{"compound": "monoclinic RbTlTeSe4", "space_group": "Cm", "system": "in the KTlTeSe4 lattice", "method": "GGA-PBEsol", "remark": "without LO-TO splitting", "highest zone-center phonon [cm⁻¹]": 234}
{"compound": "orthorhombic Zn7S3Te4", "space_group": "Imm2", "method": "r²SCAN", "remark": "without LO-TO splitting", "highest zone-center phonon [cm⁻¹]": 322}